formula  system  functional  remark  ΔE_seg(9→1), site Br lost to the gas phase as ½ Br₂, negative = favourable [eV]
Br-covered Si(001)-2×1  neutral Te atom on Si's site, 2.36 nm² cell  HSE06-D3(BJ)//r²SCAN+rVV10  r2SCAN+rVV10 missed its lab check; its electronic state is in doubt  -0.35